| crystal | space group | system | theory | remark | result |
|---|---|---|---|---|---|
| Hf2TiSe3S3 | P1 | - | optB88-vdW | - | direction-averaged hole mass m_h (harmonic mean) 0.320 m0 |
| CrGeN2 | P6_3/mmc | - | OFR2 | - | cell volume per atom 10 Å³ per atom |
| MgAl3 | I4/mmm | lattice parameters set to VAl3 values | DFT-r2SCAN | - | mean NN distance 2.648 angstrom; mean bond length between the Mg site and its 12 nearest neighbours 2.738 angstrom |
| ordered W0.25Mo0.75N | P3m1 | - | DFT-HSE06 | - | cell volume per atom 12 Å³ per atom |
| CaCrO4 | I41/amd | at 10 GPa | DFT-PBEsol | - | frequency of the lowest Γ-point optical mode (negative values denote imaginary frequencies) -87.56 cm^-1 |
| HfW3Se7Te | P3m1 | - | rVV10 | - | frequency of the lowest Γ-point optical mode (negative values denote imaginary frequencies) 12.67 cm^-1 |
| ordered Ta0.5Nb0.5Co3 | P4/mmm | - | DFT-HSE06 | - | DOS within ~0.2 eV of E_F 0.379 states/eV per atom |
| GaAlB2N4 | Pm | +3% biaxial strain in the (010) plane | DFT-HSE06 | - | cell volume per atom 9 Å³ per atom |
| Cu4SnGeS6 | Cm | (100)-plane biaxial strain: +3% | DFT-PBEsol | doubtful | shortest bond length from S to its first coordination sphere 2.268 angstrom |
| Na2LiGaI4 | I4/mmm | - | DFT-r2SCAN | - | average high-frequency dielectric constant 4.497; orientationally averaged refractive index in the long-wavelength limit 2.121; optical birefringence (extraordinary minus ordinary) -0.172 |
| V4GaSnC2 | P-6m2 | lattice parameters set to V4GaGeC2 values | DFT-PBEsol | - | frequency of the lowest Γ-point optical mode (negative values denote imaginary frequencies) 99.37 cm^-1 |
| Zn4CuSi | P4/mmm | - | DFT-r2SCAN | - | DOS within ~0.2 eV of E_F 0.248 states/eV per atom; Drude plasma energy ħω_p averaged over directions 7.456 eV; unscreened plasma energy in the basal plane 7.505 eV; Drude plasma frequency for light polarized along c 7.356 eV; direction-averaged ρλ 10.76 10⁻¹⁶ Ω m²; bulk resistivity × MFP, basal plane 10.72 10⁻¹⁶ Ω m² |
| InCu2Bi | Pmmn | - | optB86b-vdW | - | DOS within ~0.2 eV of E_F 0.358 states/eV per atom |
| FrLuS2 | P6_3/mmc | - | r2SCAN+D3(BJ) | - | direction-averaged hole mass m_h (harmonic mean) 0.656 m0 |
| NaTlSSe | I212121 | - | DFT-r2SCAN | - | frequency of the lowest Γ-point optical mode (negative values denote imaginary frequencies) 51.45 cm^-1 |
| CsGeAs | P3m1 | - | sX-LDA | - | calculated E_g^dir 0.540 eV |